DFT results

According to rev-vdW-DF2, AbA-BcB-AbA-BaB-AcA-stacked 5-layer MoS2 (sites lettered from the bottom, anions in capitals) (remark: not checked against measurements) has a mean electrostatic potential at layer 2's atoms minus layer 1's (from the bottom) of -51.2 mV, a mean electrostatic potential at layer 3's atoms minus layer 2's (from the bottom) of 60.0 mV, a mean electrostatic potential at layer 4's atoms minus layer 3's (from the bottom) of -0.1 mV and a mean electrostatic potential at layer 5's atoms minus layer 4's (from the bottom) of -69.8 mV. At the rev-vdW-DF2 with spin-orbit coupling level, a 5-layer stack of GaS in AbbA BccB AbbA BccB AbbA stacking (sites lettered from the bottom, anions in capitals) (remark: not checked against measurements) shows a mean electrostatic potential at layer 2's atoms minus layer 1's (from the bottom) of -9.6 mV, a mean electrostatic potential at layer 3's atoms minus layer 2's (from the bottom) of 16.1 mV, a mean electrostatic potential at layer 4's atoms minus layer 3's (from the bottom) of -16.1 mV and a mean electrostatic potential at layer 5's atoms minus layer 4's (from the bottom) of 9.6 mV.